Crystal & Symmetry & Case & expt. & Functional & Remark & Surface energy per unit area [J/m²] \\
\hline
Mg$_3$Se$_2$S (010) & Cc, No. 9 & - & - & DFT-r2SCAN & - & 0.58 \\
HP3-silicon(IV) sulfide (112) & - & - & - & DFT-r2SCAN & - & 0.66 \\
LuFe$_4$Ge$_2$ (110) & Pnnm, No. 58 & - & - & DFT-r2SCAN & - & 1.65 \\
osmium disilicide (OsSi$_2$) & Cmce, No. 64 & (211) surface & - & DFT-r2SCAN & - & 2.10 \\
tetragonal calcium wolframate (112) & - & - & - & DFT-r2SCAN & - & 0.67 \\
Mo4FeB3 & I4/mcm & (114) surface & - & DFT-r2SCAN & - & 3.35 \\
Hf$_4$GaC$_2$ (011) & Cmcm, No. 63 & - & - & DFT-r2SCAN & - & 2.32 \\
La$_3$Ga$_2$Al$_9$ (001) & Immm, No. 71 & - & - & DFT-r2SCAN & - & 1.02 \\
copper(I) tetracyanoborate (CuBC$_4$N$_4$) & P$\bar{4}$3m, No. 215 & (110) surface & - & DFT-r2SCAN & - & 0.29 \\
Y$_5$Ge$_3$ (0001) & P6$_3$/mcm, No. 193 & - & - & DFT-r2SCAN & - & 1.19 \\
In$_5$P$_3$S$_3$ (22$\bar{1}$) & Cm, No. 8 & - & - & r2SCAN+rVV10 & - & 0.78 \\
NaPd4Cd8 & I4/mmm & (101) surface & - & DFT-r2SCAN & - & 0.89 \\
orthorhombic iron disilicide (211) & - & spin-unpolarized & - & DFT-r2SCAN & - & 2.19 \\
V & Im-3m & (310) surface & V (bcc, Im-3m): mean surface energy 2.5 J/m² & DFT-r2SCAN & - & 2.69 \\
Ta2NiBe16 & R3m & (11-20) surface, no spin & - & DFT-r2SCAN & - & 2.94 \\
Zn$_3$Al$_2$S$_6$ (100) & C2, No. 5 & - & - & DFT-r2SCAN & - & 0.69 \\
YTaN$_2$ (102) & Pnma, No. 62 & - & - & DFT-r2SCAN & - & 2.14 \\
TiCuGeAs (110) & P4/nmm, No. 129 & - & - & DFT-r2SCAN & - & 1.18 \\
Er$_2$MgSi$_2$ (201) & P4/mbm, No. 127 & - & - & DFT-r2SCAN & - & 1.39 \\
iron diboride (FeB$_2$) & Pnma, No. 62 & (100) surface, spin-unpolarized & - & DFT-r2SCAN & - & 2.85 \\
Ba$_2$Zn$_3$As$_2$O$_2$ (118) & I4/mmm, No. 139 & - & - & DFT-r2SCAN & - & 0.70 \\
GaGeO3 & P-31m & (2-1-11) surface & - & DFT-r2SCAN & perhaps lowered by a distortion & 1.20 \\
B$_2$AsP (101) & I$\bar{4}$2d, No. 122 & - & - & r2SCAN+rVV10 & may be polar & 2.21 \\
Hf$_3$GeO$_8$ (112) & I$\bar{4}$2m, No. 121 & - & - & DFT-r2SCAN & - & 1.52 \\